First-principles data

We ran LAK on r2SCAN geometries on a Ga atom (neighbours O at 1.85, 1.88 and 1.90 Å; nearest metal Ga at 2.97 Å; 1.68 Å from the defect) with the most spin in its sphere at an O vacancy (charge +1; the missing O was bonded to 3 Ga; nearest metals Ga at 1.7 Å, Ga at 1.8 Å, Ga at 2.3 Å, Ga at 3.4 Å and Ga at 3.4 Å) in amorphous Ga-Zn-O with Ga:Zn = 5:1 (remark: not checked against measurements; a learned potential made the glass; the isotropic part lacks core polarization; this form is never the stable one in HSE06) and found that its isotropic ⁶⁹Ga hyperfine coupling is 2120 MHz, its principal ⁶⁹Ga hyperfine value (smallest in size) is 2046 MHz, its principal ⁶⁹Ga hyperfine value (middle in size) is 2048 MHz and its principal ⁶⁹Ga hyperfine value (largest in size) is 2264 MHz. We ran r2SCAN ΔSCF on r2SCAN+rVV10 geometries on a Cl atom (bonded to Si; one of 2 alike) of intact adsorbed Si2Cl6 on amorphous InGaZnO4 with a surface OH density of 6.9 nm⁻² (surface coverage 0.86 nm⁻²) (remark: its lab check passed, but had no case like this; one small patch, and a learned potential made the glass; the surface is metastable, as it has a lower form; at best metastable, as a reacted form is lower; a bond of the surface opens) and found that its core-level Cl 2p3/2 binding energy (from the vacuum level of the adsorbate-free surface, calibrated to one measured line) is 204.52 eV. We ran CCSD(T)//ωB97X-D3(BJ) on the gas-phase ligand-exchange reaction SiCl4 + AlI3 → SiCl3I + AlClI2 (remark: not checked against measurements) and found that its reaction enthalpy at 298 K is 10.2 kJ/mol. When Rh(111) with a top layer of composition Rh0.75Zn0.25 is calculated with PBEsol (remark: the added element's arrangement is assumed), the d-band centre of top-layer Rh relative to the Fermi level is -1.71 eV and the d-band centre of top-layer Zn relative to the Fermi level is -6.33 eV. When a surface Mo atom (bonded to 10 Mo, and to Mo and Cl of the adsorbate; level with the adsorbate-free surface's top heavy atom; one of 3 alike) beside the adsorbed product of the step MoCl4* → MoCl3* + Cl* (earlier: MoCl5 dissociates at its bond to Cl) on adsorbate-free Mo(110) (surface coverage 0.89 nm⁻²) is calculated with r2SCAN ΔSCF on r2SCAN+rVV10 geometries (remark: its lab check passed, but had no case like this; the product may have lower forms), the core-level Mo 3d5/2 binding energy (from the Fermi level, calibrated to one measured line) is 227.76 eV, the core-level Mo 3d5/2 binding-energy shift (relative to the substrate's own line) is -0.14 eV, the initial-state part of the Mo 3d5/2 shift (relative to the substrate's own line) is -0.12 eV and the final-state (screening) part of the Mo 3d5/2 shift (relative to the substrate's own line) is -0.02 eV. We ran B2GP-PLYP-D3(BJ)//ωB97X-D3(BJ) on the gas-phase dissociative ionization e⁻ + InCl2(NMe2) → InCl(NMe2) + Cl⁺ + 2 e⁻ (remark: not checked against measurements) and found that its thermochemical threshold energy at 0 K is 16.52 eV. When the gas-phase dissociation SnHI2 → SnI2 + H is calculated with PBE0-D3(BJ)//ωB97X-D3(BJ) (remark: not checked against measurements), the bond dissociation energy at 0 K is 1.19 eV. We ran PBEsol on wurtzite ZnO alloyed with Cd at 4.17% of the cation sites (stress-free, single Zn46Cd2O48 special quasirandom structure, lowest-barrier path found without constraints for polarization reversal in 48 formula units) (remark: not checked against measurements) and found that its switching barrier is 56.7 meV per formula unit. When an interstitial F atom (F(i)) in silver (Ag) (Fm-3m, #225) (p(HF) = p(H2) = 1 bar, assuming no compound formation) is calculated with r2SCAN (remark: not checked against measurements), the log10 of the solubility in F atoms per host atom (100 °C) is -24.8, the log10 of the solubility in F atoms per host atom (400 °C) is -15.7 and the log10 of the solubility in F atoms per host atom (800 °C) is -11.4. When V_Se in free-standing monolayer 2H-MoSe2 is calculated with rev-vdW-DF2 (remark: such values missed their lab check), the transition level above valence band (0/-1) is 1.36 eV, the transition level below conduction band (0/-1) is 0.14 eV and the transition level relative to the vacuum level (0/-1) is -4.18 eV. When subsurface interstitial Cl under the Si-terminated C54-TiSi2(111) surface (axes a < b < c, 1.5 Cl atoms/nm², most stable site 2.15 to 4.3 Å deep) is calculated with rev-vdW-DF2 (remark: the clean surface is partly reconstructed; metastable, as a structure with a displaced host atom lies over 1 eV lower), the largest displacement of a host atom is 1.19 Å and the strain energy of the host lattice is 3.03 eV. We ran DD-r2SCAN on an Au-for-Ga substitution (AuGa) in zinc-blende gallium phosphide (total spin moment of 2 μB in the 0 charge state and 1 μB in the -1 charge state) (remark: the spin is unsure; from an extrapolated curve; such barriers missed their lab check, and real ones can be far lower) and found that its classical capture barrier from the configuration-coordinate curves (hole capture at charge -1) is 0.46 eV. We ran rev-vdW-DF2 on As substituting for one W atom at a depth of 4.4 Å in W(110) and found that its height of As above the clean surface's top atoms is -4.51 Å, its displacement of As from the lattice site is 0.09 Å, its distance from As to the nearest W is 2.70 Å, its Bader charge of As is -0.54 e and its largest displacement of a host atom is 0.04 Å. We ran a collision-limit estimate on ωB97M(2)//PBE0-D3(BJ) on the gas-phase reaction SnH3(SiMe3) → SnH3 + SiMe3 (remark: not checked against measurements) and found that its log10 of an upper bound on the high-pressure rate constant in s⁻¹ (200 °C) is -13.8, its log10 of an upper bound on the high-pressure rate constant in s⁻¹ (300 °C) is -8.2 and its log10 of an upper bound on the high-pressure rate constant in s⁻¹ (400 °C) is -4.3. We ran HSE06 on r2SCAN geometries on an O atom (bonded to 4 Ga at 1.93 to 2.16 Å) in amorphous multicomponent oxide with In, Ga and Zn cations in a mole ratio of 1:4:1 (non-defective cell, melt-quench realization 2) (remark: such values missed their lab check; a learned potential made the glass) and found that its quadrupole coupling C_Q of ¹⁷O is -2.96 MHz. We ran r2SCAN on HSE06 geometries on the C–vacancy complex (CO–VO) in monoclinic zirconia (charge -1, spin 1/2, on the O site with 4 Zr at a mean 2.21 Å and the O site with 3 Zr at a mean 2.09 Å, about C1 symmetry, nucleus: C with 4 Zr at 2.10 to 2.19 Å, part of the defect, 4.38 Å from the atom with the most spin) and found that its net spin on the atom (in its Voronoi cell) is 0.047 electrons. We ran rev-vdW-DF2 on intralayer N interstitial in free-standing monolayer 2H-MoTe2 and found that its most stable charge with Fermi level in mid gap is 0.00 e. When CH2CHCH2-precovered (6.3 nm⁻²), Si-terminated CoSi2(111) with adsorbed SiH3SiHSiH3 (slab area 1.12 × 10⁻¹⁴ cm² per cell) is calculated with rev-vdW-DF2 (remark: the surface itself rearranges; an adsorbed state may be short-lived; the search may have missed a lower arrangement of the layer), the net Bader charge on the adsorbate is 0.01 e, the work function change on adsorption is 0.18 eV and the highest harmonic wavenumber of the adsorbate is 2157 cm-1. We ran LDA + Landauer transport on the bcc Mo(110) / 15 atomic planes of O-terminated monoclinic MoO2(010) / bcc Mo(110) junction (layers given from bottom to top, coincidence supercell of 12:3:12 surface cells, strain ≤ 2.8%, close-packed directions rotated by 12° then 12° from one crystal to the next) (remark: the same calculation in r2SCAN missed its lab check on sharp joins of pure metals; an idealized interface; a layer is distorted or partly rebuilt; its magnetic state is unsure) and found that its specific resistance of one spin channel alone (spin up) is 8.80 fΩ m² and its specific resistance of one spin channel alone (spin down) is 8.80 fΩ m². When the reaction P2* → 2 P* on Al-terminated RuAl(100) is calculated with optB88-vdW//rev-vdW-DF2 (remark: the same calculation in rev-vdW-DF2 missed its lab check), the activation barrier from the adsorbed reactant is 0.18 eV. We ran LAK on r2SCAN geometries on an O vacancy holding one H (charge 0; as H on metal; the missing O was bonded to 2 Ga and 1 Zn; nearest metals Ga at 1.6 Å, Ga at 1.8 Å, Zn at 2.1 Å, Ga at 3.2 Å and Ga at 3.3 Å) in amorphous Ga-Zn oxide (Ga:Zn = 2:1) (remark: not checked against measurements; a learned potential made the glass; this form is never the stable one in HSE06) and found that its standard deviation of the whole ESR pattern from In, Ga and H hyperfine splittings is 52.3 mT, its standard deviation of the whole ESR pattern from In, Ga and H hyperfine splittings (without the nucleus that adds most) is 31.4 mT and its participation ratio of the spin (as a share of a cell of about 170 atoms) is 0.047. When the Ga–H complex (Ga(Si)–H(i)) in alpha-quartz silica (charge +1, spin 1/2, about C1 symmetry, nucleus: Ga with 4 O at 1.74 to 1.92 Å, part of the defect, 1.91 Å from the atom with the most spin) is calculated with HSE06 (remark: HSE06, which gave the structure, may spread the hole too far), the quadrupole coupling eQVzz/h of ⁶⁹Ga is -56.9 MHz, the field-gradient asymmetry η is 0.42, the net spin on the atom (in its Voronoi cell) is -0.007 electrons, the net s spin on the atom (in its PAW sphere) is -0.005 electrons, the net p spin on the atom (in its PAW sphere) is -0.010 electrons and the net d spin on the atom (in its PAW sphere) is 0.005 electrons. When the reaction NH3 + Al(OH)2(OAl(OH)2(H2O))(H2O) → Al(OH)2(NH2)(H2O) + Al(OH)3(H2O) in water (1 molar in pure water, molecules treated as undissociated, explicit solvent omitted) is calculated with LC-ωPBE-D3(BJ)/SMD//B3LYP-D4 (remark: checked against only a few measurements), the Gibbs energy of reaction at 25 °C is 10.1 kJ/mol. When the reaction SiCl2CH3* → SiClCH3* + Cl* on Si-terminated TaSi2(10-12) is calculated with harmonic transition-state theory on rev-vdW-DF2 (remark: this method missed its lab check on barriers), the log10 of the forward rate constant in s⁻¹ (200 °C) is 10.7, the log10 of the forward rate constant in s⁻¹ (300 °C) is 11.0, the log10 of the forward rate constant in s⁻¹ (400 °C) is 11.2 and the log10 of the backward rate constant in s⁻¹ (300 °C, per site at unit coverages) is 8.5. When an interstitial Mo atom (Mo(i)) in nickel monosilicide (NiSi) (Pnma, #62) is calculated with RPBE on r2SCAN geometries (remark: not checked against measurements; it pushes an atom of Ni off its site), the solution energy (against bulk Mo) is 1.82 eV. We ran r2SCAN-D4/SMD//B3LYP-D4 with 12 explicit outer waters on the reaction [GeF(OH)4]⁻ + HF ⇌ [GeF2(OH)3]⁻ + H2O in aqueous solution (remark: not checked against measurements, and ωB97M-V/SMD's mean absolute error on binding constants is 1.8 log units) and found that its log10 of the equilibrium constant at 25 °C is 3.6. We ran DLPNO-CCSD(T)/CBS//B3LYP-D4 plus ωB97M-V/SMD solvation on Si-Si oxidation in the Si(OH)3-SiH3 silicon cluster model by H2O2(aq) (1 further explicit water, etchant at 1 mol/L, multistep oxidation) (remark: this method missed its lab check) and found that its Gibbs energy of the reactant complex relative to the separated reactants (25 °C) is 24.4 kJ/mol, its Gibbs energy of the first transition state relative to the separated reactants (Si-O forms and 2 H transfers, 25 °C) is 115.7 kJ/mol, its Gibbs energy of the intermediate relative to the separated reactants (adduct, 25 °C) is 58.5 kJ/mol, its Gibbs energy of the second transition state relative to the separated reactants (Si-O forms, Si-Si breaks, O-O breaks and H transfer, 25 °C) is 88.6 kJ/mol and its Gibbs energy of the product complex relative to the separated reactants (25 °C) is -541.3 kJ/mol. We ran PBE0-D3(BJ) on gaseous Mo(NtBu)2F2 and found that its dipole moment is 3.92 D, its HOMO energy is -7.20 eV, its calculated HOMO-LUMO gap is 5.70 eV, its zero-point energy is 677.7 kJ/mol, its standard entropy at 298 K is 545 J/(mol K) and its harmonic wavenumber of the strongest infrared band is 1273 cm-1. When a Ga atom (neighbours O at 1.85, 1.87 and 1.89 Å; nearest metal Zn at 2.89 Å; 1.78 Å from the defect) with the most spin in its sphere at an O vacancy holding one H (charge 0; as H on metal; the missing O was bonded to 3 In and 1 Ga; nearest metals Zn at 1.7 Å, Ga at 1.8 Å, In at 2.5 Å, Zn at 2.9 Å and Zn at 3.5 Å) in amorphous multicomponent oxide with In, Ga and Zn cations in a mole ratio of 3:1:2 is calculated with r2SCAN (remark: a learned potential made the glass; this form is never the stable one in HSE06), the net s spin on the atom (in its PAW sphere) is 0.080 electrons, the net p spin on the atom (in its PAW sphere) is 0.092 electrons and the net d spin on the atom (in its PAW sphere) is 0.011 electrons. When an O atom (bonded to 2 Si at 1.57 to 1.80 Å with an angle of 144°; 3.6 Å from the defect's centre; 3.1 Å into the amorphous SiO2 from the interface) at an O dangling bond (backed by one Si) (charge -1; 4.0 Å into the amorphous SiO2 from the interface) in a stack of SiO2/Si(001) interface is calculated with HSE06 ΔSCF (remark: atoms' shifts narrowly missed their lab check; one small model of the interface), the core-level O 1s binding-energy shift (relative to the mean line inside the amorphous SiO2 without the defect) is -2.62 eV. We ran RPBE//rev-vdW-DF2 on the reaction Zn(dmap)* → Zn* + dmap* on Cu(111) (dmap: 1-dimethylamino-2-propoxide) (remark: this method puts whole depositions too far uphill) and found that its reaction energy (each species adsorbed separately) is 0.89 eV. We ran optB88-vdW//rev-vdW-DF2 on the reaction Ru(acac)3(g) + 33/17 BH3(g) → Ru(s) + 33/17 BH2OC(CH3)(CHC(CH3)(O))(g) + 15/17 CH3CHO(g) + 1.456 C2H4(g) + 0.6176 CO2(g) (acac: acetylacetonate) (remark: this method missed its lab check, putting depositions too far uphill) and found that its electronic reaction energy is -2.95 eV, its reaction free energy with each gas at 1 bar (200 °C) is -4.47 eV, its reaction free energy with each gas at 1 bar (300 °C) is -4.79 eV and its reaction free energy with each gas at 1 bar (400 °C) is -5.10 eV.